{"formula": "a-SiO2 (4.1 Si-CH3/nm²)", "case": "N atom (in a molecule with no bond to the surface; bonded to N and C) of intact adsorbed benzotriazole, areal coverage of 0.69 per square nanometer", "xc": "HSE06 ΔSCF on r2SCAN+rVV10 geometries", "remark": "its lab check passed, but had no case like this; one small patch, and a learned potential made the glass", "N 1s BE (vs. E_vac of the adsorbate-free surface, one-point calibration to experiment) [eV]": 404.04}